Computed values

Q: What does RPBE//r2SCAN+rVV10 give for the reaction Si2Cl6 → Si2Cl5* + Cl* on clean Cu(111) (0.88 nm² cell) (remark: r2SCAN+rVV10 missed its lab check on barriers; a lower, reacted state exists)?
A: The activation barrier (from the adsorbed state) is 1.36 eV.

Task: estimate the DFT-r2SCAN result for an O atom (bonded to 1 In and 2 Zn at 1.92 to 2.04 Å) in amorphous InGaZnO4 (defect-free, quenched sample 7) (remark: such values missed their lab check; a learned potential made the glass).
Answer: quadrupole coupling C_Q of ¹⁷O 5.78 MHz and field-gradient asymmetry η 0.69

Q: What does HISS give for interstitial H in hexagonal La2O3 (P-3m1) (net spin 0 μB at charge +1 and 1 μB at charge 0) (remark: one charge is never the lowest (negative U); the host also self-traps holes; such values missed their lab check)?
A: The vertical emission energy if radiative (hole capture at charge 0) is 4.37 eV.

Q: What does DFT-r2SCAN give for a Zn atom (bonded to 5 O; 3.21 Å from the defect) at interstitial H (charge +1; as a hydroxyl; nearest metals Zn at 2.6 Å, In at 2.8 Å, Zn at 2.8 Å, In at 2.9 Å and Ga at 3.0 Å) in amorphous multicomponent oxide with In, Ga and Zn cations in a mole ratio of 5:1:3 (remark: such values missed their lab check; a learned potential made the glass; includes a lasting rearrangement of the glass)?
A: The quadrupole coupling C_Q of ⁶⁷Zn is 16.2 MHz and the field-gradient asymmetry η is 0.36.

Q: What does r2SCAN on HSE06 geometries give for Cr on Si's site in beta-Si3N4 (P63/m) (charge -1, spin 3/2, about Cs symmetry, nucleus: Si with 4 N at 1.68 to 1.76 Å, 3.0 Å from the atom with the most spin, mean of 2 alike)?
A: The net spin on the atom (in its Voronoi cell) is 0.008 electrons.

Q: What does DFT-PBEsol give for Zn-V co-doped wurtzite AlN with 4.17% Zn and 2.08% V on the cation sites (stress-free, one quasi-random Al45Zn2VN48 cell, uniform polarization reversal through the layered hexagonal structure) (remark: not checked against measurements)?
A: The switching barrier is 182.2 meV per formula unit, the energy of the reversed state relative to the start, with the dopants left in place is 1.2 meV per formula unit and the spontaneous polarization (half the charge switched along c) is 133.3 μC/cm².

Task: estimate the optB88-vdW//rev-vdW-DF2 result for *CH3C(O)NC + *O → *CH2C(O)NC + *OH on Ru(10-15) (remark: not checked against measurements).
Answer: reaction energy (each species adsorbed separately) 0.20 eV

Task: estimate the ωB97X-D3(BJ) result for an intermediate of the gas-phase oxidative addition Rh(C2H4)Cp + H2 → RhH2(C2H4)Cp (singlet, with both the old and the new bonds).
Answer: H-H distance (bond that the reaction breaks) 1.00 Å, H-H Mayer bond order (bond that the reaction breaks) 0.49, Rh-H distance (bond that the reaction forms) 1.62 Å and Rh-H Mayer bond order (bond that the reaction forms) 0.48

Q: What does LAK with a full core hole on r2SCAN geometries give for an O atom (neighbours Zn at 1.89 Å (which has 4 O), Zn at 2.02 Å (4 O), In at 2.10 Å (6 O), Zn at 2.14 Å (4 O)) in amorphous In-Zn-O with In:Zn = 1:3 (defect-free, quenched sample 1, 1 eV broadening, energy scale calibrated to ZnO's measured peak) (remark: not checked against measurements; a learned potential made the glass)?
A: The peak cross-section of the O K-edge absorption (1st of 3 peaks) is 1.25 Mb, the peak cross-section of the O K-edge absorption (2nd of 3 peaks) is 0.75 Mb and the peak cross-section of the O K-edge absorption (3rd of 3 peaks) is 0.48 Mb.

Task: estimate the r2SCAN-D4//ωB97X-D3(BJ) result for the gas-phase dissociative ionization e⁻ + CF3COMe → CF3CO⁺ + CH3 + 2 e⁻ (parent molecule: 1,1,1-trifluoroacetone).
Answer: thermochemical threshold energy at 0 K 12.27 eV

Q: What does DFT-PBEsol give for monoclinic P21/c Hf0.5Zr0.5O2 with 6.25% cation-site Sc doping and 1.56% of O sites vacant for charge compensation (clamped to the polar phase's (001) plane at -3% biaxial strain, in its own lowest orientation, one quasi-random Hf15Zr15Sc2O63 cell) (remark: not checked against measurements)?
A: The shortest edge of the pseudocubic cell is 4.883 Å, the middle edge of the pseudocubic cell is 5.076 Å and the longest edge of the pseudocubic cell is 5.405 Å.

Q: What does r2SCAN ΔSCF on r2SCAN+rVV10 geometries give for an F atom (in C5H2F6O2; bonded to C; one of 6 alike) of reacted hexafluoroacetylacetone (enol) (turned into C6H5F6O2 (with CH3 from the slab, on Si)) on amorphous SiO2 surface with Si-CH3 species at an areal density of 4.1 nm⁻² (coverage 0.69 per nm²) (remark: its lab check passed, but had no case like this; one small patch, and a learned potential made the glass; other products may be lower)?
A: The core-level F 1s binding energy (from the vacuum level of the adsorbate-free surface, calibrated to one measured line) is 693.14 eV.